Computed values

formula & space group & system & method & result \\
\hline
Al$_2$PtNb & P4/mmm & +1.5% uniaxial deformation along [001] & SevenNet-l3i5 (machine-learned potential) & strain-induced change in total energy 0.588 meV atom⁻¹; stress along the uniaxial loading direction (positive for tension) 0.835 GPa \\
Ba3HfZr2O9 & P-3m1 & +2.25% shear strain between [0001] and [11-20] & evGW0@r2SCAN & calculated band gap 5.00 eV \\
AuAgCs$_4$PAs & Cm & - & MS1 & E$_f$ -0.45 eV atom⁻¹ \\
HfRb$_2$Cl$_4$Br$_2$ & I4/m & - & GGA-PBEsol & lowest q = 0 optical phonon frequency ν$_{opt}$ (minus sign if imaginary) 31.30 cm^-1; orientationally averaged electronic relative permittivity ε$_r$,∞ 3.100; zero-frequency electronic refractive index (directional average) 1.761; birefringence (n$_e$ − n$_o$) 0.047 \\